We ran HSEsol on the (101) facet of tetragonal W3Cr2 (P4/mmm, no. 123) (d_slab = 11.9 Å) and found that its calculated energy gap is 0.0 eV.

We ran HISS+SOC on a thin film exposing the (010) face of LaPTe (roughly 8 angstroms thick, using the ordered phase's crystallographic axes, outermost tellurium atoms replaced by sulfur) and found that its calculated energy gap is 0.4 eV.

When orthorhombic Nb2TiVO8 (Cmmm, no. 65) is calculated with r2SCAN+D3(BJ)-ATM, the calculated energy gap is 0.0 eV.

When the (100) facet of tetragonal Au3Ag5 (I-4m2, no. 119) (d_slab = 6.1 Å) is calculated with HISS, the calculated energy gap is 0.0 eV.

When Hf3ZrCo2 (Pmc21) is calculated with HISS, the calculated energy gap is 0.0 eV.

When orthorhombic BaLa3Sr4Zn2 (Amm2, no. 38) is calculated with vdW-DF-cx, the calculated energy gap is 0.0 eV.

We ran HSE06 on orthorhombic MgZn2CdO4 (Pmmm, no. 47) and found that its calculated energy gap is 2.3 eV.

We ran HSE03 on the (010) surface of TiMoAl2 (Imm2) (6.3 Å film) and found that its calculated energy gap is 0.0 eV.

When a thin film exposing the (110) face of HfCu2In (≈9-Å-thick layer) is calculated with rev-vdW-DF2, the calculated energy gap is 0.0 eV.

We ran GGA-PBEsol on the (010) facet of orthorhombic ZrMnGe (Pnma, no. 62) (d_slab = 5.6 Å) and found that its calculated energy gap is 0.0 eV.

When orthorhombic Cd3Zn2S5 (Imm2, no. 44) is calculated with HSE06, the calculated energy gap is 2.4 eV.

When KScO2 (P63/mmc) is calculated with HSE06, the calculated energy gap is 5.5 eV.

When monoclinic Ge5Si (C2/m, no. 12) is calculated with HSEsol, the calculated energy gap is 0.9 eV.

We ran HSE06 on a thin film exposing the (10-10) face of BaCu2Al (roughly 7 angstroms thick, using the ordered phase's crystallographic axes, outermost copper atoms replaced by gold) and found that its calculated energy gap is 0.0 eV.

We ran HSE06 on the (11-20) facet of hexagonal Ti2PtAgAl2 (P-6m2, no. 187) (d_slab = 6.6 Å) and found that its calculated energy gap is 0.0 eV.

We ran PBEsol+DMFT on a (001) film of Fe2AgS3 (about 11 Å thick, with Te for the outermost S) and found that its calculated energy gap is 0.0 eV.

When the (001) surface of GeSi3 (Pmmn) (16.4 Å film, hydrogen-capped) is calculated with HSE12, the calculated energy gap is 1.8 eV.

Experiment gives bulk PdIn (B2, Pm-3m) a band gap of 0 eV (a metal, no gap). When the (100) facet of monoclinic PdIn (C2/m, no. 12) (d_slab = 17.7 Å) is calculated with r²SCAN, the calculated energy gap is 0.0 eV.

In the lab, AuCu3 (Pm-3m) shows a band gap of 0 eV (a metal, no gap). We ran WC on L12 AuCu3 (Pm-3m) and found that its calculated energy gap is 0.0 eV.

When tetragonal Ca4Ir4Ga2SiGe (I4mm, no. 107) is calculated with GGA-PBEsol, the calculated energy gap is 0.0 eV.

When the (110) facet of cubic Sc2RhZn (Fm-3m, no. 225) (d_slab = 4.6 Å) is calculated with GGA-PBEsol, the calculated energy gap is 0.0 eV.

When tetragonal Ge3Sn5 (I-42m, no. 121) is calculated with HSE06, the calculated energy gap is 0.0 eV.

When the (100) facet of tetragonal SrRuFeGe2 (I-4m2, no. 119) (d_slab = 6.1 Å) is calculated with HSE06, the calculated energy gap is 0.0 eV.

When the (11-20) facet of hexagonal CaCuSb (P63/mmc, no. 194) (d_slab = 6.6 Å) is calculated with HSE03+SOC, the calculated energy gap is 0.9 eV.